Simulation summary

Task: estimate the MACE-MPA-0 (machine-learned potential) result for KRbSn2S2O [C2/m] (remark: doubtful: it relaxed to a cell whose proportions differ from the given one's by over 8%).
Answer: volume 32.8 Å³ per atom

Q: What does PBE0 give for a nickel substitutional on vanadium in VNbO₄ [C2/c, monoclinic] (substituted fraction x = 1/4) (remark: doubtful)?
A: The theoretical widest gap near the Fermi level is 1.720 eV.

Q: What does HSE12s give for a neutral silicon vacancy in Ni₅Ga₂Si [I4/mmm, tetragonal] (cell size N_atoms = 32)?
A: The density of states within about 0.4 eV of the Fermi level is 0.419 states/eV per atom.

Q: What does HSE12s give for a gallium substitutional on aluminum (site 3 of 4) in Ti₅Mo₃Al₄N₄ [P3m1, trigonal] (with 25% gallium)?
A: The density of states within about 0.4 eV of the Fermi level is 0.419 states/eV per atom.

Task: estimate the MACE-MPA-0 (machine-learned potential) result for TaTe₂Se₂ [Pma2, orthorhombic].
Answer: transverse speed of sound in a polycrystal 1.810 km/s and elastic Debye temperature 200.0 K

Q: What does HSEsol give for the (100) surface of Sc4AsTe3 [I4/mmm] (5.7 Å film)?
A: The density of states within about 0.2 eV of the Fermi level is 0.543 states/eV per atom.

Q: What does hybrid DFT (HSE06) give for Ga substituting for Se in AuCuSeS3 [P21/m] (25% Ga)?
A: The theoretical widest gap near the Fermi level is 0.891 eV and the theoretical gap between filled and empty levels is 0.000 eV.

Task: estimate the DFT-PBEsol result for a neutral barium vacancy in Ba₂AuAg₃Sn₄ [P4̄m2, tetragonal] (cell size N_atoms = 30) (remark: doubtful: it relaxed to a cell whose proportions differ from the given one's by over 8%).
Answer: density of states within about 0.4 eV of the Fermi level 0.494 states/eV per atom

Q: What does hybrid DFT (HSE06) give for a (112̄0)-oriented ordered AlP₀.₄Sb₀.₆ surface [R3m, rhombohedral] (6.2 Å thin film)?
A: The ionization potential is 5.49 eV.

Task: estimate the Stillinger-Weber (force field) result for Cd₂Hg₂ZnS₅ [Cm, monoclinic].
Answer: bulk modulus 66 GPa

Task: estimate the DFT (r2SCAN) result for HfZr₂PtAu₂Al₃ [Amm2, orthorhombic].
Answer: density of states within about 0.4 eV of the Fermi level 0.360 states/eV per atom

Q: What does TASK give for a (110)-oriented CrAl surface [Imma, orthorhombic] (6.1 Å thin film) (remark: doubtful)?
A: The work function is 4.19 eV.

Q: What does vdW-DF give for BaAgO₂ [Cmmm, orthorhombic]?
A: The volume is 18.1 Å³ per atom.

Q: What does r2SCAN+D3(BJ)-ATM give for ZrCuSn [P6₃mc, hexagonal]?
A: The density of states within about 0.2 eV of the Fermi level is 0.409 states/eV per atom.

Task: estimate the optB88-vdW result for Ca₂CuO₃ [Immm, orthorhombic].
Answer: density of states within about 0.4 eV of the Fermi level 0.128 states/eV per atom

Q: What does DFT (r2SCAN) give for Ba₄Zn₂PNAs₂ [Pm, monoclinic]?
A: The energy of mixing from Ba2ZnNAs and Ba2ZnPAs in the P21/m structure is 16.93 meV/atom.

Q: What does HSEsol give for the (100) surface of VO2 [P-1] (13.8 Å film) (remark: doubtful: this k-mesh is coarse for a metal)?
A: The electron affinity is 3.79 eV.

Q: What does hybrid DFT (HSE06) give for a (010)-oriented ordered Cd₀.₅Zn₀.₅O surface [Pna2₁, orthorhombic] (10.3 Å thin film)?
A: The ionization potential is 6.60 eV.

Task: estimate the HISS result for a two-dimensional crystal of HfS₂.
Answer: electron affinity 4.89 eV

Q: What does DFT (r2SCAN) give for the (0001) surface of PtPd3Bi8 [R-3] (11.7 Å film)?
A: The work function is 3.91 eV.

Q: What does DFT (r2SCAN) give for B substituting for C in Hf4C2SbTe [P-6m2] (1 in 8)?
A: The lattice constant a is 3.478 Å, the lattice constant c is 13.43 Å, the mean distance from the doped site to its 6 nearest neighbours is 2.356 Å and the change in volume per atom is 0.744 %.

Q: What does DFT-PBEsol give for a neutral Cu-on-Ni antisite in Ni2Cu7 [P-62m] (27-atom cell, Ni-rich)?
A: The formation energy is -0.22 eV.

Task: estimate the DFT (r2SCAN) result for CsCa₂O₆I [R3, rhombohedral] (remark: doubtful).
Answer: hole mass (harmonic mean over directions) 3.611 m_e

Q: What does PET-OMat-S (machine-learned potential) give for a calcium substitutional on magnesium in MgNiAu₆ [P4/mmm, tetragonal] (substituted fraction x = 1/4)?
A: The substitution energy is -0.23 eV.

Q: What does DFT-PBEsol give for Hf₅MoSi₄ [P4/m, tetragonal]?
A: The volume is 16.9 Å³ per atom.

Task: estimate the hybrid DFT (HSE06) result for a gold substitutional on iridium in CaIr₄Zn₈ [I4/mmm, tetragonal] (with 25% gold).
Answer: density of states within about 0.4 eV of the Fermi level 0.265 states/eV per atom

Task: estimate the DFT-PBEsol result for a (112̄0)-oriented delafossite PdCoO₂ surface (5.6 Å thin film).
Answer: surface energy 1.73 J/m²

Q: What does PBEsol+DMFT give for neutral chromium on the manganese site (site 1 of 3) in Mn₄CrO₈ [C2/m, monoclinic] (cell size N_atoms = 26) (remark: not the ground state)?
A: The largest lasting moment of a d shell in the paramagnet is 4.817 μB and the largest instantaneous moment of a d shell is 4.835 μB.

Q: What does DFT (r2SCAN) give for Sr₂FePbO₆ [P2₁/c, monoclinic] (remark: not the ground state)?
A: The density of states within about 0.4 eV of the Fermi level is 0.096 states/eV per atom, the spin polarisation near the Fermi level is 58.70 % and the largest spin moment on one atom is 3.261 μB.

Task: estimate the hybrid DFT (HSE06) result for a neutral phosphorus vacancy (site 2 of 2) in Sc₅ZrP₆ [C2/m, monoclinic] (relative to the pure elements, supercell of 36 atoms) (remark: doubtful: it includes the strain energy of another functional's geometry).
Answer: formation energy 3.45 eV

Task: estimate the DFT (r2SCAN) result for a (112̄0)-oriented SrCoGe₂ surface [R3̄m, rhombohedral] (6.0 Å thin film) (remark: doubtful: the cell isn't fully relaxed).
Answer: work function 3.34 eV

Task: estimate the r2SCAN+SOC result for VMoPd [P4/nmm, tetragonal].
Answer: density of states within about 0.4 eV of the Fermi level 0.907 states/eV per atom